At the RPBE//r2SCAN+rVV10 level, the reaction O-AlCl(OH)* + H2O → O-Al(OH)2* + HCl (co-reactant's ligand exchange; following O-H* + AlCl3 → O-AlCl2* + HCl and then O-AlCl2* + H2O → O-AlCl(OH)* + HCl; the grafted Al is bonded to one O and one OH of the surface) on α-cristobalite SiO2(101) surface with 4.9 single silanol groups/nm² (1.63 nm² cell) (remark: r2SCAN+rVV10 missed its lab check on barriers; a higher saddle may lie on the way) shows an activation barrier (from the adsorbed state) of 0.88 eV, a transition-state energy (relative to the separated reactants) of 0.40 eV, a reverse barrier (from an intermediate) of 0.58 eV and an overall barrier (largest rise from any state to a later one, desorption included) of 0.88 eV.
According to RPBE//r2SCAN+rVV10, the etch step (*N)2SiF2 + HCl(g) → (*N)SiClF2 + *NH (HCl breaking the Si-N back bond; once the site has reacted with 1 HF) on amorphous Si3N4 with 4.3 NH2 and 4.3 NH per nm² (at the Si that starts bonded to F at 1.59, F at 1.61, N at 1.73 and N at 1.75 Å, whose 1.73 Å bond breaks, 1.16 nm² cell) (remark: r2SCAN+rVV10 missed its lab check on barriers; a higher saddle may lie on the way; a proton is already shared or passed in the adsorbed state; its edge-sharing tetrahedra may be unusually reactive; one patch of a glass that a learned potential made; one site of one small amorphous model; the surface is metastable, as it has a lower form) has an activation barrier (from the adsorbed state) of 1.81 eV.